DFT results

Formula, Space group, System, Method, Remark, Energy relative to the P-42c ordering [meV per atom]
tetragonal AZTS (Ag2ZnSnS4), "P-42m, No. 111", P-42m order with 33% unlike pairs, LAK, doubtful: it includes the strain energy of another functional's geometry, 224.1